Q: What does r2SCAN + T-matrix and Boltzmann transport give for S_Ge in zincblende Ge₀.₅Si₀.₅ [F4̄3m] (ordered host, defect in charge state 0) (remark: this method missed its lab check; rough, as its electronic state depends on the k-points; the real, disordered material conducts heat much less well; rough, as a distortion around the defect is nearly unstable; sensitive to a small gap between the defect's levels)?
A: The phonon thermal conductivity at room temperature and a defect density of 1 × 10¹⁷ cm⁻³ is 123 W m⁻¹ K⁻¹, the lattice component of the thermal conductivity at room temperature with 1 × 10¹⁸ defects per cm³ is 101 W m⁻¹ K⁻¹, the 300 K lattice thermal conductivity at a defect density of 1E19 cm-3 is 60.9 W m⁻¹ K⁻¹ and the phonon thermal conductivity at room temperature and a defect density of 1 × 10²⁰ cm⁻³ is 23.1 W m⁻¹ K⁻¹.

Task: estimate the r2SCAN + T-matrix and Boltzmann transport result for Asᵢ in 4H-SiC (4H polytype, neutral, 1 unpaired electron(s), 1e20 defects/cm³) (remark: this method missed its lab check; leaves out scattering by the defect's spin or reorientation).
Answer: in-plane (⊥ c) lattice thermal conductivity at room temperature 146 W m⁻¹ K⁻¹ and c-axis lattice thermal conductivity κL at room temperature 133 W m⁻¹ K⁻¹

Q: What does r2SCAN + T-matrix and Boltzmann transport give for B_N in GaN (orientation-averaged, 1E20 defects/cm3, defect charge -1 e, 1 unpaired e⁻, free-carrier scattering not included) (remark: this method missed its lab check on dopants that give free carriers; the defect's scattering is probably a little low; leaves out scattering by the defect's spin or reorientation; the change in the bonds probably reaches beyond the atoms calculated)?
A: The lattice contribution to thermal conductivity at room temperature including boundary scattering with Lb = 20 nm is 16.9 W m⁻¹ K⁻¹, the lattice contribution to thermal conductivity at room temperature including boundary scattering with Lb = 100 nm is 37.1 W m⁻¹ K⁻¹ and the lattice contribution to thermal conductivity at room temperature including boundary scattering with Lb = 1000 nm is 64.1 W m⁻¹ K⁻¹.